Calculated properties

* HfWCo2Si2 (Pmc21), (010) surface, 7.1 Å film: AM05 (remark: doubtful: it includes the strain energy of another functional's geometry) specific surface energy 3.2 J m⁻²
* Br3 Cl3 Cr2 (R3, No. 146): rev-vdW-DF2 V/N 24 Å³/atom
* Al1 Ga1 In2 N4 (Pm, No. 6): GW (G₀W₀@PBE) calculated band-gap energy 1.9 eV
* Al3 As2 P1(11-20) slab (P3m1, No. 156), d<sub>slab</sub> = 9.9 Å: HSEsol CBM depth below vacuum 4.4 eV